[r2SCAN+rVV10] CdSnAs2 [P-4m2]: calculated band gap = 0.00 eV; vs lab value: CdSnAs2 (chalcopyrite, I-42d): band gap 0.26 eV
[PBEsol] Ba2IrNiZn6 [R-3m] (remark: without LO-TO splitting): highest zone-center phonon = 309 cm⁻¹